crystal  space group  functional  ε2 at 3 eV excluding the intraband (Drude) term  ε2 at 5 eV excluding the intraband (Drude) term
ScPt  Cmcm  DFT (r2SCAN)  6.3  15
LaPd6Cu6  Immm  DFT (r2SCAN)  15  5.7